DFT results

Q: What does HSE06 on r2SCAN geometries give for GaAs (F-43m) with Cd on 3.12% of the Ga sites (6.9×10²⁰ cm⁻³) (periodic array of neutral dopants, at the undoped r2SCAN lattice, no spin-orbit coupling) (remark: this method missed its lab check)?
A: The calculated bandgap shift upon doping, measured between the host-like band edges is -0.071 eV.

Task: estimate the LAK on r2SCAN+rVV10 geometries result for 2H-WS2 (P63/mmc) with 12.5% of the W atoms replaced by Nb (2.3×10²¹ cm⁻³) (neutral dopants periodically arranged in the layered bulk, cell fixed to the undoped r2SCAN+rVV10 one, spin-orbit interaction omitted) (remark: the same calculation in HSE06 missed its lab check).
Answer: calculated bandgap shift upon doping, measured between the host-like band edges -0.132 eV